Calculations on Ni₈CoFe₃ (Pmmm, no. 47) (-2.25% biaxial strain parallel to (100), zero out-of-plane strain) with PBEsol yield a net spin moment of 1.2 Bohr magnetons per atom.
Calculations on Co₃Ir (Cmmm, no. 65) (+1.5% equibiaxial strain in (001)) with PBEsol yield a net spin moment of 1.3 Bohr magnetons per atom.
With LDA, we obtain for a free-standing 2D crystal of CoO₂ (uniaxial strain of +3.2% in the sheet plane, transverse to the shortest primitive vector) (remark: doubtful: the smearing may have much effect on the result) a net spin moment of 0.3 Bohr magnetons per atom.
With PW91, we obtain for infinite-layer CoCaO₂ (P4/mmm, no. 123) (uniaxially strained by +1% along [100]) a net spin moment of 0.5 Bohr magnetons per atom.